DFT results

PBEsol predicts that Cu diffusion along the coincidence interface of Ru(0001) with Si-terminated 3C-SiC(111) (matched at 4:3 surface cells, rotated by 30°, SiC strained by 1.4% and 1.4%) (remark: the same calculation in r2SCAN missed its lab check; an idealized interface) has a Cu_Ru–V_Ru pair migration barrier along [2-1-10] of 1.83 eV and a Cu_Ru–V_Ru pair migration barrier along [01-10] of 1.83 eV.